Simulation summary

Formula & Symmetry & Functional & Magnetic moment per atom [μ_B/atom] \\
\hline
tetragonal KAuI2 & I4/mcm & r²SCAN & 0.00 \\